Computed values

ScAlSb2 (P3m1) by PET-OMat-S (machine-learned potential) → Voigt–Reuss–Hill shear modulus 9.20 GPa, isotropic Young's modulus in the Voigt–Reuss–Hill (VRH) scheme 25.74 GPa, elastic stiffness c11 55.14 GPa, elastic stiffness c12 30.24 GPa, elastic stiffness c13 35.35 GPa, elastic stiffness c33 76.63 GPa
TaNb2N3 (P-6m2) by PET-OMat-S (machine-learned potential) → Voigt–Reuss–Hill shear modulus 215.7 GPa, isotropic Young's modulus in the Voigt–Reuss–Hill (VRH) scheme 530.3 GPa, elastic stiffness c11 601.2 GPa, elastic stiffness c12 188.0 GPa, elastic stiffness c13 151.4 GPa, elastic stiffness c33 763.9 GPa